First-principles data

Task: estimate the PET-OMAD-S (machine-learned potential) result for hexagonal HfTiSb (space group P-62m, #189) (remark: without LO-TO splitting).
Answer: highest phonon wavenumber at q = 0 (without LO–TO splitting) 289 cm^-1

Q: What does r²SCAN+D3(BJ) give for orthorhombic C8O4Te2 (space group Pnnm, #58) (+2% biaxial strain in the (001) plane) (remark: without LO-TO splitting)?
A: The highest phonon wavenumber at q = 0 (without LO–TO splitting) is 1829 cm^-1.

Q: What does GGA-PBEsol give for monoclinic Pt6Mn5Ru (space group C2/m, #12) (remark: not the ground state; without LO-TO splitting)?
A: The highest phonon wavenumber at q = 0 (without LO–TO splitting) is 277 cm^-1.

Q: What does GGA-PBEsol give for rhombohedral In5Ga2As7 (space group R3m, #160) (remark: without LO-TO splitting)?
A: The highest phonon wavenumber at q = 0 (without LO–TO splitting) is 251 cm^-1.

Task: estimate the MACE-MPA-0 (machine-learned potential) result for monoclinic AgZnGaSe3 (space group Cm, #8) (remark: without LO-TO splitting).
Answer: highest phonon wavenumber at q = 0 (without LO–TO splitting) 240 cm^-1

Q: What does GGA-PBEsol give for cubic MoRu2Zn (space group Fm-3m, #225) (remark: without LO-TO splitting)?
A: The highest phonon wavenumber at q = 0 (without LO–TO splitting) is 234 cm^-1.

Task: estimate the SevenNet-l3i5 (machine-learned potential) result for trigonal Sn6Ge5Si (space group P3m1, #156) (remark: without LO-TO splitting).
Answer: highest phonon wavenumber at q = 0 (without LO–TO splitting) 297 cm^-1

Q: What does SevenNet-0+D3(BJ) (machine-learned potential) give for Ba2CaTe3 (space group P-3m1) (remark: without LO-TO splitting)?
A: The highest phonon wavenumber at q = 0 (without LO–TO splitting) is 161 cm^-1.

Q: What does PET-OMAD-S (machine-learned potential) give for orthorhombic Ga4SeS3 (space group Cmmm, #65) (remark: without LO-TO splitting)?
A: The highest phonon wavenumber at q = 0 (without LO–TO splitting) is 213 cm^-1.

Task: estimate the DFT-LDA result for tetragonal Li2MgCdBi2 (space group P-4m2, #115) (remark: without LO-TO splitting).
Answer: highest phonon wavenumber at q = 0 (without LO–TO splitting) 308 cm^-1

Task: estimate the PET-OMat-S (machine-learned potential) result for triclinic Pd2Ni13 (space group P-1, #2) (remark: without LO-TO splitting).
Answer: highest phonon wavenumber at q = 0 (without LO–TO splitting) 271 cm^-1

Task: estimate the PET-OMat-S (machine-learned potential) result for Ti4Pt5Al (space group P4/mmm) (remark: without LO-TO splitting).
Answer: highest phonon wavenumber at q = 0 (without LO–TO splitting) 326 cm^-1

Q: What does GGA-PBEsol give for tetragonal TaRh (space group P4/nmm, #129) (remark: without LO-TO splitting)?
A: The highest phonon wavenumber at q = 0 (without LO–TO splitting) is 200 cm^-1.

Task: estimate the PET-OMAD-S (machine-learned potential) result for hexagonal Sc2CuGe3 (space group P-6m2, #187) (remark: without LO-TO splitting).
Answer: highest phonon wavenumber at q = 0 (without LO–TO splitting) 258 cm^-1

Task: estimate the MACE-MPA-0 (machine-learned potential) result for tetragonal AgCu2Al (space group P4/mmm, #123) (remark: without LO-TO splitting).
Answer: highest phonon wavenumber at q = 0 (without LO–TO splitting) 250 cm^-1

Task: estimate the r²SCAN result for tetragonal CrPt4AuP (space group P4/mmm, #123) (remark: without LO-TO splitting).
Answer: highest phonon wavenumber at q = 0 (without LO–TO splitting) 337 cm^-1